According to QSGW with the vertex, tetragonal KMgAs (space group P4/nmm) has an E_g (QSGW with vertex corrections) of 2.47 eV and a vertex-corrected QSGW direct band gap of 2.51 eV.